Calculated properties

Formula	Symmetry	Functional	Result
Ni$_5$Rh$_3$	Cmmm	PBEsol	density of states within about 0.2 eV of the Fermi level 1.897 states/eV per atom; spin polarisation near the Fermi level -9.64 %; largest spin moment on one atom 0.357 μB
Sc$_2$SiSe	R$\bar{3}$m	r2SCAN	density of states within about 0.2 eV of the Fermi level 0.182 states/eV per atom; mean Fermi velocity 5.528 10⁵ m/s